Calculated properties

Formula; Space group; System; Theory; Isotropic hyperfine parameter a for ¹¹B [MHz]; Dipolar hyperfine coupling T of ¹¹B (A∥ = a_iso + 2T) [MHz]; Boron-11 quadrupole coupling constant (QCC) [MHz]; N↑ − N↓ in the atom's Voronoi cell [electrons]
BN; F-43m; vacancy of N, charge 0, spin 1/2, about D2d symmetry, nucleus: B with 4 N at 1.56 Å, 2.48 Å from the atom with the most spin, mean of 4 alike; DD-PBE0 on HSE06 geometries; 7.35; 0.87; 0.01; 0.006